According to HSE06 hybrid DFT, a complex of a C dopant on a Si site and a Mg dopant on a Si site in α-quartz SiO2 (remark: C_Si–Mg_Si(+2) can rearrange into a lower defect; the host may rearrange around C_Si–Mg_Si(+2); C_Si–Mg_Si can rearrange into a lower defect; shallow levels aren't counted) has a highest stable charge of 2 e.
According to r2SCAN+U, the (10-10) surface of CoLaSeO6 (#149) (outermost layer Co, subsurface 2 O and, on the other side, outermost layer LaO2, subsurface Se) has a mean surface energy of 1.43 J/m², a filled surface states above valence top of 0.13 eV, an empty surface states below conduction bottom of 0.90 eV and a mean tensile surface stress averaged over directions of 0.0 N/m.
At the HSE06 hybrid DFT level, a complex of an Al dopant on a Zn site and a Mg dopant on a Zn site in ZnGaInO4 (#10) (alloy with ordered site occupancy) (remark: shallow levels aren't counted) shows an only stable charge of 1 e.
At the r2SCAN+rVV10 level, a neutral S vacancy in Rb2AgTaS4 (Fddd) (S-rich) shows a formation energy of 3.38 eV.
According to r2SCAN meta-GGA, the (112) surface of CdCuAgSiS4 (#82) (outermost layer S, subsurface AgCuCdSi, from the bulk band edges) has an electron affinity of 5.27 eV.
At the r2SCAN+rVV10 level, the (130) surface of Ba2BiAlS5 (Cmc21) (ending in S over 2 S and S) shows a surface energy of 0.69 J/m².
According to r2SCAN meta-GGA, the (103) surface of BiOSe (I4/mmm) (ending in half a plane of Bi over OSe, from the bulk band edges) has an electron affinity of 4.50 eV.
According to r2SCAN+rVV10 with HSE06 band edges, an O monovacancy in C16H6O8Pb2 (#12) (Wyckoff 8j, x = 0.12, y = 0.13, z = 0.33, at equilibrium with the decomposition phases) has a formation energy with Fermi level in mid gap of 2.21 eV.
At the DD-RSH-CAM level, a Mo dopant on an As site in Cs3AsS4 (#62) shows a transition level above valence band (+1/0) of 2.34 eV, a transition level below conduction band (+1/0) of 2.49 eV, a transition level above valence band (0/-1) of 3.42 eV and a transition level below conduction band (0/-1) of 1.41 eV.
According to r2SCAN meta-GGA, Sn as a dilute alloying solute in Nb (remark: it replaces Nb) has a heat of solution from its element of -0.82 eV, a heat of solution at saturation of 0.09 eV, a change of volume of 2.8 Å³ per solute atom and a strongest binding with a neighbouring vacancy of 0.48 eV.
At the r2SCAN meta-GGA level, the (0001) surface of Rh3La (#166) (outermost layer La, subsurface 3 Rh) shows a work function of 1.84 eV.
At the HSE06 hybrid DFT level, the (010) surface of AlYS3 (#62) (outermost layer a half layer of Al, subsurface S, from the bulk band edges) shows an electron affinity of 3.17 eV.
At the HSE06 hybrid DFT level, a Ge-on-Be antisite in chalcopyrite BeGeP2 (remark: further charges may be stable) shows a transition level above valence band (+2/+1) of 1.43 eV, a transition level below conduction band (+2/+1) of 0.19 eV, a transition level above valence band (+1/0) of 1.57 eV and a transition level below conduction band (+1/0) of 0.05 eV.
At the r2SCAN meta-GGA level, a neutral Zn monovacancy in ZnAgAsS3 (#9) (μ_Zn at the Zn-rich limit) shows a unrelaxed formation energy of 3.86 eV.
According to HSE06 hybrid DFT, the (10-10) surface of GaN (outermost layer GaN, subsurface GaN, from the bulk band edges) has an ionization energy of 6.38 eV. When GaN (P63mc) is measured, the ionisation energy is 7.5 eV (p-type; sum of electron affinity and band gap).
At the r2SCAN meta-GGA level, the (111) surface of half-Heusler BiNiDy (outermost layer Dy, subsurface Ni) shows a work function of 3.11 eV.
At the r2SCAN with HSE06 band edges level, a N dopant on an O site in Dy2O3 (#164) (lattice site 1a (0 0 0), growth environment most favourable for its incorporation) shows a formation energy with Fermi level in mid gap of 0.94 eV.
According to r2SCAN+rVV10, a random alloy of ZrSe1.125S1.875 (P21/m) has a mixing energy of 9.7 meV/atom, an interaction parameter of 0.055 eV per shared site, a density of 4.49 g/cm³ and a volume above Vegard's law of 0.6 %.
According to r2SCAN meta-GGA, the (001) surface of TiNi2Cu (Pmmn) (ending in Ti over Cu) has an outer atoms move out from slab middle (Ti) of -0.17 Å.
According to r2SCAN meta-GGA, the (30-1) surface of Ag2B2SeS3 (#5) (outermost layer S, subsurface Ag2B2SeS) has a surface energy of 0.30 J/m².
According to r2SCAN meta-GGA, the (110) surface of Gd2Au2Sn (P4/mbm) (ending in half a plane of Sn over Gd) has a surface energy of 1.13 J/m².
According to r2SCAN meta-GGA, the (121) surface of Co4Si (#87) (outermost layer Co4Si, subsurface Co4Si) has a work function of 4.94 eV.
According to r2SCAN meta-GGA, Sb as a dilute alloying solute in AlNb4C3 MAX phase (remark: it replaces Al) has a heat of solution at saturation of 0.62 eV and a change of volume of 3.8 Å³ per solute atom.
At the r2SCAN+rVV10 with HSE06 band edges level, Be vacancy in Ag2BeSnSe4 (I-42m) shows a transition level above valence band (0/-1) of 0.13 eV, a transition level below conduction band (0/-1) of 0.59 eV, a transition level above valence band (-1/-2) of 0.47 eV and a transition level below conduction band (-1/-2) of 0.25 eV.